DFT results

orthorhombic MgSeO4 (space group Cmce, orthorhombic) was studied in r2SCAN, where its specific heat capacity at constant volume cV (T = 298 K) equals 0.646 J/g·K.

Ba2SrY2Cu2PtO10 (space group C2/m) was studied in r2SCAN, where its specific heat capacity at constant volume cV (T = 298 K) equals 0.362 J/g·K.

Within r2SCAN, CaHf4(PO4)6 (space group R-3) is found to have a specific heat capacity at constant volume cV (T = 298 K) of 0.433 J/g·K.

Within r2SCAN, KNiIO6 (space group P312) is found to have a specific heat capacity at constant volume cV (T = 298 K) of 0.503 J/g·K.

cristobalite-type BPO4 was studied in r2SCAN, where its specific heat capacity at constant volume cV (T = 298 K) equals 0.727 J/g·K.

Within r2SCAN, BeSnAsP (space group I212121) is found to have a specific heat capacity at constant volume cV (T = 298 K) of 0.361 J/g·K.

Within r2SCAN+U, rhombohedral GdCr3(BO3)4 (space group R32, rhombohedral) is found to have a specific heat capacity at constant volume cV (T = 298 K) of 0.555 J/g·K.

Within r2SCAN+rVV10, CsTlBr4 (space group P212121) is found to have a specific heat capacity at constant volume cV (T = 298 K) of 0.223 J/g·K.

tetragonal MnGaAlSe4 (space group I-4, tetragonal) was studied in r2SCAN+rVV10, where its specific heat capacity at constant volume cV (T = 298 K) equals 0.346 J/g·K.

Within r2SCAN, monoclinic Ca3TeO6 (space group P21/c, monoclinic) is found to have a specific heat capacity at constant volume cV (T = 298 K) of 0.562 J/g·K.

Within r2SCAN, rhombohedral ZnSn(BO3)2 (space group R-3, rhombohedral) is found to have a specific heat capacity at constant volume cV (T = 298 K) of 0.516 J/g·K.

SrNb8O14 (space group Pbam) was studied in r2SCAN, where its specific heat capacity at constant volume cV (T = 298 K) equals 0.422 J/g·K.

Within r2SCAN, monoclinic Ag2In2SiS6 (space group Cc, monoclinic) is found to have a specific heat capacity at constant volume cV (T = 298 K) of 0.369 J/g·K.

orthorhombic K2NaAlP2 (space group Ibam, orthorhombic) was studied in r2SCAN+rVV10, where its specific heat capacity at constant volume cV (T = 298 K) equals 0.723 J/g·K.

monoclinic CaYBiSe4 (space group P2/m, monoclinic) was studied in r2SCAN+rVV10, where its specific heat capacity at constant volume cV (T = 298 K) equals 0.258 J/g·K.

Within r2SCAN, orthorhombic AlSbO4 (space group Cmmm, orthorhombic) is found to have a specific heat capacity at constant volume cV (T = 298 K) of 0.476 J/g·K.